Calculated properties

Calculations on the bound P–vacancy pair, with the vacancy on the Al site, in purple gold (AuAl<sub>2</sub>) [Fm-3m] (P next to 4 Au and 6 Al, including the vacancy's formation, P taken from PH3 with release of H2, removed Al referred to the pure element) with r²SCAN+rVV10 on rescaled r²SCAN geometries (remark: not checked against measurements) yield an energy of solution ΔE<sub>sol</sub> (ZPE not included) of 1.14 eV and a ZPE-corrected solution energy (ZPE from r2SCAN) of 0.94 eV. With ωB97M-V/SMD//B3LYP-D4, we obtain for the first transition state in the aqueous cleavage of the Ge-Ge bond of Ge(GeH3)(OH)2-GeH3 (a cluster model of germanium) by water (4 further explicit waters, in pure water, associative path; at this point: Ge-O forms and 2 H transfers) a Ge–Ge(leaving group) Wiberg bond index of 0.92, an IAO partial charge of the central Ge of 0.93 e, a leaving Ge atom charge (IAO) of 0.23 e and a Ge-O Wiberg bond order (forming bond) of 0.39. With transition-state theory on rev-vdW-DF2//r²SCAN+rVV10, we obtain for the reaction Cl* + H* → HCl(g) (recombinative desorption) at facing atoms of two dimer rows (Ge-Cl and Sn-H) on otherwise H-covered Ge(001)-2×1 (2.56 nm² cell) (remark: r2SCAN+rVV10 missed its lab check on barriers; the products lie above the transition state) a log10[k(300 °C)/s⁻¹] of -1.4, a log10[k(400 °C)/s⁻¹] of 0.8 and a log10[k(500 °C)/s⁻¹] of 2.5. With r²SCAN+rVV10, we obtain for the band of the symmetric Rh-O stretch of OH bonded to three Rh (one mode per cell) at the reacting site after the step H2O → OH* + H* (H2O dissociates at a bond to H) on bare Rh(111) (1.0 nm² cell) (remark: the product may have lower forms) an average length of the stretching bonds of 2.137 Å and a Cartesian IFC between the bonded atoms in the bond direction of 4.8 eV/Å². With PBEsol ΔSCF on r²SCAN+rVV10 geometries, we obtain for a C atom (in C2H6AlCl; bonded to 3 H and Al; one of 2 alike) of reacted AlMe2Cl (turned into C2H6AlClF (with F from the slab, on Si)) on F-terminated Si(111) (one F per top-layer Si atom) (coverage 0.87 per nm²) (remark: its lab check passed, but had no case like this; an idealized termination; other products may be lower) an E<sub>B</sub>(C 1s) (adsorbate-free surface E<sub>vac</sub> = 0, calibrated to one experimental line) of 289.16 eV. Calculations on the reaction N-H* + Si2H6 → N-SiH2(SiH3)* + H2 (first ligand exchange) on (0001)-oriented beta-Si<sub>3</sub>N<sub>4</sub> with surface concentrations of 6.0 NH<sub>2</sub>/nm2 and 6.0 NH/nm2 (1.50 nm² cell) with HSE06-D3(BJ)//r²SCAN+rVV10 with a ωB97M-V cluster correction (remark: r2SCAN+rVV10 missed its lab check on barriers) yield an E(TS) − E(adsorbed reactants) of 1.57 eV, an E(TS) − E(separated reactants) of 1.14 eV, a reverse barrier from the adsorbed products of 1.94 eV and an overall E<sub>a</sub> (max. rise from any state to a later state, incl. desorption) of 1.57 eV. With DFT-r2SCAN, we obtain for a H–Al defect pair (H<sub>i</sub>–Al<sub>Zn</sub>) in zinc telluride (ZnTe) (in its lowest form at each charge) (remark: the pair may not be bound; not checked against measurements) a ΔV<sub>rel</sub> (q = +2, E<sub>F</sub> = E<sub>V</sub>) of 27.7 Å3, an Ω<sub>rel</sub> for q = +2 with E<sub>F</sub> at the conduction-band minimum of 60.0 Å3, a biaxial strain coefficient of the defect formation energy ((001) plane, tensile positive), lowest value over all orientations, charge state +2, Fermi energy at the valence-band edge of -86 meV/%, a largest (most positive) strain derivative of the formation energy among defect orientations, (001) biaxial tension, charge state +2, Fermi level at the valence band maximum of -75 meV/%, a strain derivative of the defect formation energy for uniaxial stress along [110] (tensile strain positive), charge state +2, E<sub>F</sub> at the VBM, minimum over defect orientations of -51 meV/% and a maximum strain derivative of the defect formation energy over orientations, uniaxial tension along [110], charge state +2, Fermi level at the VBM of -34 meV/%. Calculations on near-interface C_O plus H in an a-HfO<sub>2</sub>/a-In<sub>3</sub>GaZn<sub>2</sub>O<sub>8</sub> stack (2.5 Å into the amorphous In3GaZn2O8 from interface 1) with DFT-r2SCAN (remark: one site in one model; includes a wider rearrangement of the stack; not checked against measurements) yield a hydrogen binding energy (positive when bound, relative to the free atom) for a charge-conserving reaction at q = +1 of 3.15 eV and a hydrogen binding energy (positive when bound, relative to the free atom) for a charge-conserving reaction at q = 0 of 3.42 eV. Calculations on the recoil ejection of Cl from the surface of initially clean α-Al<sub>2</sub>O<sub>3</sub>(0001) after substitution of O by 2 Cl (2.9 nm⁻²) (kick along the outward normal to the Cl atom, which has 2 Cl-Al bonds to the surface and lies 0.24 Å below the highest atom, 1.37 nm² cell at 0 K) with r²SCAN molecular dynamics (remark: not checked against measurements) yield an outward kinetic energy of the emitted chlorine atom far from the surface, estimated for a recoil of 8.246 eV of 0.85 eV. With DFT-r2SCAN, we obtain for Si incorporated on the In sublattice (Si<sub>In</sub>) in indium(III) nitride (InN) (charge +1) a Si–N interatomic distance (4 closest N neighbours) of 1.81 Å and a Si–N stretching force constant for the 4 nearest N neighbors of 8.9 eV/Å². Calculations on In interstitial in hydrogenated amorphous silicon carbonitride (a-SiCN:H, 21 at.% H) (charge +3, Fermi level at mid-gap, mean over cells' lowest sites) with r²SCAN+rVV10 on r²SCAN geometries (remark: not checked against measurements; the glass is a bond-switching model; the guest binds to a flaw of the glass in some cells; the glass settled further in some cells) yield a solution energy with respect to elemental bulk In of 3.76 eV and an insertion energy relative to an isolated In atom of 1.11 eV. With r²SCAN+rVV10, we obtain for a vacuum-separated Hf<sub>0.5</sub>Zr<sub>0.5</sub>O<sub>2</sub> (001) slab containing 6 cation planes and constructed from the non-centrosymmetric orthorhombic structure (space group Pca2_1) (polar axis c, Hf and Zr in alternate planes, 1×2 cell, with 2 × (OH⁻ added on the positive face and H⁺ added on the negative face), doped with 1 Ba for Hf and 1 O vacancy per 53 Å² cell, dopants in the middle layers) (remark: not checked against measurements) a mean Δ bond vector, doped vs undoped, cation layer 1 from the positive end of the polarization of 0.46 Å, a mean Δ bond vector, doped vs undoped, cation layer 2 from the positive end of the polarization of 0.43 Å, a mean Δ bond vector, doped vs undoped, cation layer 3 from the positive end of the polarization of 0.42 Å, a mean Δ bond vector, doped vs undoped, cation layer 4 from the positive end of the polarization of 0.17 Å, a mean Δ bond vector, doped vs undoped, cation layer 5 from the positive end of the polarization of 0.11 Å and a mean Δ bond vector, doped vs undoped, cation layer 6 from the positive end of the polarization of 0.05 Å. Calculations on an In atom (with a share of the trapped electrons; neighbours O at 2.11, 2.18, 2.22 and 2.47 Å; nearest metal Ga at 2.68 Å; 3.66 Å from the defect) at interstitial H (charge -1; as a hydroxyl; nearest metals Ga at 2.2 Å, Ga at 2.3 Å, Ga at 2.3 Å, Ga at 2.6 Å and Ga at 2.7 Å) in amorphous indium gallium oxide with an atomic In:Ga ratio of 1:5 with DFT-r2SCAN (remark: not checked against measurements; a learned potential made the glass; metals trap two of the electrons, and in HSE06 such forms are almost never as stable as charge +1; includes a lasting rearrangement of the glass; without the cell's charged background, about 0.2 eV higher per unit of positive charge; with the core hole its sign may differ) yield an initial-state In 1s core-level shift (CLS) from the mean In binding energy in the defect-free film of 0.05 eV and an initial-state ΔBE(In 1s) vs. the same atom without the defect of 0.42 eV. With r²SCAN+rVV10 with HSE06 band edges, we obtain for Bi incorporated on the S sublattice (Bi<sub>S</sub>) in Ge<sub>4</sub>Se<sub>3</sub>S [P-1] (an ordered alloy, in the growth that favours it most, with chemical potentials relative to the elements of -0.37 eV for Bi and -0.6 eV for S) (remark: the defect may not keep this charge in a larger cell; not checked against measurements) an E<sub>form</sub> at the VBM (q = +3) of 2.05 eV and an E<sub>form</sub> at the VBM (q = +2) of 1.78 eV. With DFT-HSE06, we obtain for a Si–Nb defect pair (Si<sub>Hf</sub>–Nb<sub>Hf</sub>) in baddeleyite-type hafnia (net spin 1 μB at charge -2 and 2 μB at charge -3) (remark: may be a broken-symmetry spin state; the pair isn't bound at some charges; such energies were too low in their lab check) a Franck-Condon photoionization energy for electron release from charge -3 of 1.57 eV. Calculations on the reaction B-O + CH3OH → B-OCH3 + H-O of one molecule with one B-O bond in borophosphosilicate glass with three B and two P to 14 Si (modelled as Si28B6P4O75) (at one 1.38 Å bond picked for a low transition state, with the attacked B bonded to 3 O, and the leaving O to 1 B and 1 Si at an angle of 127° to the bond) with PBE0-D3(BJ) on r²SCAN+rVV10 geometries (remark: not checked against measurements; the glass is a bond-switching model) yield an energy of the molecular precursor state relative to the gas-phase molecule plus the empty glass of -0.58 eV. With r²SCAN+rVV10, we obtain for the etch step CH3F(g) → CH3 (on 1 As) + F (on 1 Ga) (CH3F breaking its C-F bond) on bare GaAs(110) (1.35 nm² cell) (remark: charges from the smooth valence density) a transition-state Bader charge q of the reacting gallium atom of 0.91 e, a transition-state Bader charge q of the reacting arsenic atom of -0.62 e, a transition-state Bader charge q of the reacting carbon atom of 0.06 e and a transition-state Bader charge q of the reacting fluorine atom of -0.65 e. With r²SCAN+rVV10, we obtain for antimony(III) telluride (Sb<sub>2</sub>Te<sub>3</sub>) [R-3m] (tetradymite structure, in tension along [2-1-10], other stresses relaxed) (remark: past the first instability in r2SCAN+rVV10) a deformation energy ΔE at 20% strain in tension of 142.4 meV per atom, a deformation energy ΔE at 22.5% strain in tension of 172.2 meV per atom, a deformation energy ΔE at 24.2% strain in tension of 193.3 meV per atom, a deformation energy ΔE at 25% strain in tension of 203.5 meV per atom, a deformation energy ΔE at 25.6% strain in tension of 211.1 meV per atom and a deformation energy ΔE at 26.2% strain in tension of 218.6 meV per atom. Calculations on gaseous InCl3(CO) (name: carbonyltrichloroindium) with ωB97M-V//ωB97X-D3(BJ) (remark: not checked against measurements) yield an adiabatic EA (anion relaxes to weakly associated fragments) of 2.14 eV and an anion VDE (anion is a weakly bound complex of fragments) of 3.48 eV. With r²SCAN with half a core hole, we obtain for an O atom (neighbours Zn at 1.88 Å (which has 4 O), Zn at 1.98 Å (4 O), Zn at 2.12 Å (4 O), In at 2.30 Å (6 O)) in amorphous indium zinc oxide with an atomic In:Zn ratio of 1:5 (defect-free, quenched sample 3, 1 eV broadening, energy scale calibrated to ZnO's measured peak) (remark: not checked against measurements; a learned potential made the glass) an O K-edge absorption intensity at the top of peak 1 of 4 (as a cross section) of 0.89 Mb, an O K-edge XAS peak cross-section (peak 2 of 4) of 1.02 Mb, an O K-edge NEXAFS cross section at the 3rd of 4 maxima of 0.62 Mb and an O K-edge XAS peak cross-section (peak 4 of 4) of 0.57 Mb. With HSE06 on r²SCAN geometries, we obtain for an In atom (with a share of the trapped electrons; neighbours O at 2.11, 2.23, 2.23, 2.28 and 2.42 Å; nearest metal In at 3.22 Å; 1.95 Å from the defect) at an O vacancy (charge 0; the missing O was bonded to 4 In; nearest metals In at 1.8 Å, In at 1.9 Å, In at 2.2 Å, In at 2.9 Å and In at 3.5 Å) in amorphous form of In<sub>2</sub>O<sub>3</sub> (remark: such values missed their lab check, which had only other elements; a learned potential made the glass; it may ionize in a larger cell) a ¹¹⁵In NQCC (C_Q) of 74 MHz and a quadrupole asymmetry parameter η of 0.16. Calculations on a Mo atom (bonded to 6 F, and to O of the surface) of intact adsorbed MoF6 on pristine (010) facet of β-phase Ga<sub>2</sub>O<sub>3</sub> (coverage 0.73 per nm²) with HSE06 ΔSCF on r²SCAN+rVV10 geometries (remark: not checked against measurements; the surface is metastable, as it has a lower form; partly dissociated, with a bond stretched by over 18%; at best metastable, as a reacted form is lower; a bond of the surface opens; less sure, as electrons probably drifted into a level that the hole pulls down; less sure for a transition metal in a compound) yield an E<sub>B</sub>(Mo 3d5/2) − E<sub>B</sub>(Mo 3d5/2 of Mo bonded to 6 F in gas-phase MoF<sub>6</sub>) of -3.93 eV. With DFT-PBEsol, we obtain for polar orthorhombic (Pca21) Hf<sub>0.5</sub>Zr<sub>0.5</sub>O<sub>2</sub> with Ba on 6.25% of the cation sites and compensating vacancies on 3.12% of the O sites (clamped to the polar phase's (111) plane at +2% biaxial strain, in its own lowest orientation, one quasi-random Hf15Zr15Ba2O62 cell) (remark: not checked against measurements; the best-oriented polar phase is strongly distorted) a shortest lattice parameter of the pseudocubic cell of 5.080 Å, an intermediate pseudocubic lattice constant of 5.153 Å and a long-axis lattice parameter of the pseudocubic cell of 5.277 Å. With ωB97M-V/C-PCM//B3LYP-D4, we obtain for the aqueous cleavage of the Si-B bond of SiH2(OH)-BH3⁻ (a cluster model of boron-doped silicon) by acid hydrolysis with H3O⁺ (3 further explicit waters, etchant at 1 mol/L, direct path with no adduct) (remark: this method missed its lab check; probably too high, as the hydronium must stay beside the bond) a reactant-complex free energy at 25 °C, referenced to the free reactants of 11.0 kJ mol⁻¹, a free energy ΔG at 25 °C of the first activated complex, for transfer of H, taking the separated reactants as zero of 53.4 kJ mol⁻¹, a G<sub>rel</sub> (intermediate, scissile bond intact, 25 °C, zero at separated reactants) of -13.1 kJ mol⁻¹, a relative free energy of the second TS (reference: separated reactants), Si–O bond forming as the Si–B bond breaks, 25 °C of -5.8 kJ mol⁻¹ and a relative free energy of the product complex (PC) at 25 °C, with the sum of the isolated reactants set to zero of -70.0 kJ mol⁻¹. Calculations on a single F adatom on monolayer WS2 with rev-vdW-DF2 (remark: the same calculation in r2SCAN+rVV10 missed its lab check on barriers) yield an adatom migration barrier for hopping in the most favourable direction of 0.364 eV. With DFT-r2SCAN, we obtain for an O atom (bonded to 1 In and 3 Zn; 2.53 Å from the defect) at interstitial H (charge -1; as a hydroxyl; nearest metals Zn at 2.4 Å, In at 2.5 Å, Zn at 2.7 Å, In at 2.9 Å and In at 3.0 Å) in non-crystalline In–Ga–Zn oxide with [In]:[Ga]:[Zn] = 2:1:2 (remark: not checked against measurements; a learned potential made the glass; it may ionize in a larger cell; metals trap two of the electrons, and in HSE06 such forms are almost never as stable as charge +1; without the cell's charged background, about 0.2 eV higher per unit of positive charge; with the core hole its sign may differ) an initial-state O 1s core-level shift (CLS) from the mean O binding energy in the defect-free film of 0.15 eV and an initial-state ΔBE(O 1s) vs. the same atom without the defect of -0.03 eV. With ωB97M-V//r²SCAN+rVV10, we obtain for the reaction O-TiCl3* + H2O → O-TiCl2(OH)* + HCl (co-reactant's ligand exchange; following O-H* + TiCl4 → O-TiCl3* + HCl; the grafted Ti is bonded to one O and two OH of the surface) on hydroxylated hexagonal-phase La<sub>2</sub>O<sub>3</sub> (0001) (OH coverage = 10.0 nm⁻²) (1.20 nm² cell) (remark: r2SCAN+rVV10 missed its lab check on barriers; the barrier may be largely the molecule's release from another site) a surface reaction barrier from the adsorbed reactant, E<sub>act</sub> of 0.90 eV, an apparent barrier referenced to separated reactants of -0.01 eV, an E<sub>b</sub>,rev from an intermediate state of 0.84 eV and an effective energy barrier including the desorption step (largest climb from any state to any later state) of 1.42 eV. With r²SCAN ΔSCF on r²SCAN+rVV10 geometries, we obtain for a surface Mo atom (bonded to 10 Mo, and to C and Ru of the adsorbate; 0.1 Å above the adsorbate-free surface's top heavy atom) beside intact adsorbed (benzene)(1,3-cyclohexadiene)ruthenium on Mo(110) (clean surface) (coverage 0.89 per nm²) (remark: its lab check passed, but had no case like this; partly dissociated, with a bond stretched by over 18%) a binding energy of the Mo 3d5/2 photoemission line (zero at the Fermi level, calibrated using one measured line) of 227.89 eV, an E<sub>B</sub>(Mo 3d5/2) − E<sub>B</sub>(substrate Mo 3d5/2) of -0.01 eV, an initial-state term of ΔE<sub>B</sub>(Mo 3d5/2) relative to the substrate line of 0.04 eV and a Mo 3d5/2 XPS shift due to final-state effects, measured from the substrate's own peak of -0.05 eV. With PBEsol (partly with r²SCAN force constants) + T-matrix and Boltzmann transport, we obtain for Cr incorporated on the Al sublattice (Cr<sub>Al</sub>) in aluminum nitride (AlN) (neutral, 3 unpaired electrons, 1e20 defects/cm³) (remark: the same calculation in r2SCAN missed its lab check; leaves out scattering by the defect's spin or reorientation; from a small supercell, whose images affect the defect strongly; the force constants are rough; sensitive to a small gap between the defect's levels) an average rate of phonon scattering by defects at 2 THz of 5.6 ns⁻¹, an average rate of phonon scattering by defects at 3 THz of 71 ns⁻¹, an average rate of phonon scattering by defects at 4 THz of 190 ns⁻¹, an average rate of phonon scattering by defects at 6 THz of 140 ns⁻¹, an average rate of phonon scattering by defects at 8 THz of 84 ns⁻¹ and an average rate of phonon scattering by defects at 12 THz of 65 ns⁻¹. With DD-PBE0 on HSE06 geometries, we obtain for a Ca–Ca defect pair (Ca<sub>Y</sub>–Ca<sub>Y</sub>) in bixbyite yttria (charge -1, spin 1/2, on the Y site with 6 O at a mean 2.28 Å and the Y site with 6 O at a mean 2.28 Å, about C1 symmetry, nucleus: Y with 6 O at 2.23 to 2.32 Å, 2.32 Å from the atom with the most spin) (remark: this charge is never the stable one) a spin density integrated over the atom's Voronoi cell of -0.009 electrons. Calculations on an ordered monolayer of the phosphonic acid C4H11O3P (R-PO(OH)2 → RPO3H* + H*, R = butyl, H* on a surface anion) on pristine (10-10) face of GaN with optB88-vdW on rev-vdW-DF2 geometries (remark: not checked against measurements; a small difference, which magnifies errors; at one density or more, protons moved, so the layer isn't quite the equation's product) yield a differential reaction energy per molecule from 2.43 to 3.04 molecules/nm² (negative = favorable) of -6.0 eV and a differential reaction energy per molecule from 3.04 to 4.06 molecules/nm² (negative = favorable) of -2.2 eV. With r²SCAN on r²SCAN+rVV10 geometries, we obtain for 2H-MoS<sub>2</sub> (P63/mmc) substitutionally doped with selenium to 7.7×10²⁰ cm⁻³ (2.08% of the sulfur sites) (bulk layered crystal, periodic array of neutral dopants, at the undoped r2SCAN+rVV10 lattice, no spin-orbit coupling) (remark: not checked against measurements) a dopant-induced VB edge shift (host-core reference) of -0.001 eV, a retained spectral weight at the valence band maximum (VBM) of 100 %, a VBM weight on Se of 0.5 %, a change in CBM energy due to doping, with the host atom cores as reference of -0.010 eV, a Bloch character retained by the conduction band edge of 99 % and a Se contribution to the conduction band minimum of 1.1 %.